Calculated properties

Formula, Space group, System, Functional, Remark, Voronoi atomic spin population ρ [electrons]
hafnia, "Pca21, #29", "F dopant on an O site paired with a Mg dopant on a Hf site, charge 0, spin 1/2, on the O site with 3 Hf at a mean 2.10 Å, about C1 symmetry, nucleus: F with 2 Hf at 2.10 to 2.22 Å and 1 Mg at 2.33 Å, part of the defect, 3.06 Å from the atom with the most spin", r2SCAN on HSE06 geometries, this charge is never the stable one; the electron may be partly the host's own, 0.000
3C-silicon carbide, "F-43m, #216", "B dopant on a C site paired with interstitial H, 3C polytype, charge +1, spin 1/2, about C2v symmetry, nucleus: Si with 1 H at 1.72 Å, 3 C at 1.84 to 1.89 Å and 1 B at 2.03 Å, 2.03 Å from the atom with the most spin, mean of 2 alike", DD-PBE0 on HSE06 geometries, probably depends on the cell's size, 0.002
diamond cubic Si, Fd-3m, "Pt on Si's site next to Sn on Si's site, charge -1, spin 1/2, about C1 symmetry, nucleus: Si with 1 Pt at 2.31 Å and 3 Si at 2.33 to 2.37 Å, 2.31 Å from the atom with the most spin", r2SCAN on HSE06 geometries, sensitive to the k-mesh, 0.167